Crystal	Symmetry	Functional	Remark	Energy of formation [eV/atom]	experiment
hexagonal Ba₃Cr₂O₉Sn	P6₃mc, #186	PBE+U	-	-2.55	-
tetragonal Ge₅Si₄Zr	I4̄m2, #119	DFT (PBE)	doubtful: it includes the strain energy of another functional's geometry	0.16	-
cubic InN₄Y₃	Pm3̄m, #221	DFT (PBE)	doubtful: it includes the strain energy of another functional's geometry	-1.42	-
orthorhombic Ag₃Co	Pmmm, #47	DFT (PBEsol)	-	0.31	-
trigonal Bi₂ClSbY₂	P3m1, #156	DFT-LDA	doubtful: it includes the strain energy of another functional's geometry	-0.61	-
cubic ruthenium monosilicide	Fm3̄m, #225	DFT (PBE)	-	0.02	RuSi (phase not stated): formation enthalpy = -0.345 eV/atom (298 K)
orthorhombic B₇InN₈	Amm2, #38	PBE+D3(BJ)	-	-0.77	-
orthorhombic HfO₈Ti₂W	Pmmm, #47	DFT (PBE)	-	-2.78	-
trigonal PtS₂Se₂Ti	P3m1, #156	SevenNet-l3i5 (machine-learned potential)	doubtful: it includes the strain energy of another functional's geometry	-0.77	-
orthorhombic As₂O₅Si	Cmc2₁, #36	DFT (PBEsol)	doubtful: it includes the strain energy of another functional's geometry	-1.74	-
trigonal As₂Ga₅InN₄	P3m1, #156	DFT (PBEsol)	-	-0.22	-
monoclinic O₁₂Ta₅	C2, #5	DFT (PBE)	-	-2.65	-
In4PSb3	Cm	PET-OMAD-S (machine-learned potential)	-	-0.07	-
orthorhombic AgCrCsF₆	Imma, #74	PBE+U	-	-2.57	-
GaVC2	P3m1	revPBE	-	0.46	-
monoclinic LaTe₄V	P2/m, #10	r²SCAN+D3(BJ)-ATM	doubtful: it includes the strain energy of another functional's geometry	-0.79	-
Ge3Si3N8	Pm	PET-OMat-S (machine-learned potential)	-	-0.62	-
monoclinic ordered Si₀.₇₅Ge₀.₂₅O₂	C2/m, #12	MS2	doubtful: it includes the strain energy of another functional's geometry	-2.55	-
ZrSi2-type hafnium disilicide	-	DFT-LDA	-	-0.67	-
rhombohedral potassium yttrium tetrafluoride	R3̄m, #166	PET-MAD-S 1.6 (machine-learned potential)	-	-4.03	-
monoclinic AlAsBiIn	Pm, #6	revPBE+D3(BJ)	-	0.00	-
monoclinic Fe₂MnPt₃	P2/m, #10	DFT (PBE)	-	-0.24	-
rhombohedral Al₃N₇Sc₄	R3m, #160	SCAN	doubtful: it includes the strain energy of another functional's geometry	-1.84	-
WV3SeTe7	Pm	r²SCAN+rVV10	-	-0.32	-
tetragonal CsNaSe	P4/nmm, #129	r²SCAN+rVV10	-	-0.99	-
rhombohedral Ir₃NiSi₈	R3̄m, #166	DFT (PBEsol)	-	-0.54	-
orthorhombic CuFeMnNi	Pmmm, #47	DFT (PBE)	not the ground state	0.09	-
Fe3Ga	I4/mmm	DFT (PBEsol)	not the ground state	-0.03	-
trigonal CdSb₂Ti	P3m1, #156	MACE-MPA-0 (machine-learned potential)	doubtful: it relaxed to a cell whose proportions differ from the given one's by over 8%	0.03	-
trigonal hafnium trichloride	P3̄1m, #162	rVV10	doubtful: it includes the strain energy of another functional's geometry	-1.83	HfCl3 (phase not stated): formation enthalpy = -778 kJ/mol, or -2.02 eV/atom
orthorhombic LaRu₆Si₄Y	Pmmm, #47	PET-OMat-S (machine-learned potential)	-	-0.64	-
monoclinic Re₄S₂SeTe₅	Pm, #6	rev-vdW-DF2	-	-0.08	-